## hematite (diiron trioxide)
DFT-LDA results
density of states within about 0.2 eV of the Fermi level: 1.321 states/eV per atom
spin polarisation near the Fermi level: -29.67 %
largest spin moment on one atom: 3.060 μB
expt.: ordered moment 5 μB (α, corundum, for Fe)

## GeSiSn2 (No. 156)
DFT (PBEsol) results
density of states within about 0.2 eV of the Fermi level: 0.254 states/eV per atom